Calculated properties

Q: What does HSE give for a (010)-oriented surface of PdPtMo (Imm2) (9.8 Å film)?
A: The average DOS within approximately ±0.2 eV of the Fermi level is 0.569 states/eV per atom.